Calculated properties

compound	system	method	remark	result
the reaction NH3* → NH2* + H* on Ru(10-15)	-	harmonic transition-state theory on r²SCAN+rVV10//rev-vdW-DF2	the same calculation in rev-vdW-DF2 missed its lab check on barriers	log10 of the forward rate constant in s⁻¹ (200 °C) 4.7; log10 of the forward rate constant in s⁻¹ (300 °C) 6.0; log10 of the forward rate constant in s⁻¹ (400 °C) 6.9; log10 of the backward rate constant in s⁻¹ (300 °C, per site at unit coverages) 0.0; log10 of the reaction probability per collision from the gas (300 °C) 0.0
a free-standing (100) film of 8 cation layers cut from tetragonal (P42/nmc) ZrO2	indexed on a 3.6 × 3.6 × 5.2 Å cell, with 1 HF taken up on each face per 37 Å² cell	one-shot HSE06 on r²SCAN+rVV10 orbitals and geometries	not checked against measurements; rough, as the bare film leaves this phase	energy change from the bare film (per HF taken up, negative if favorable) -1.808 eV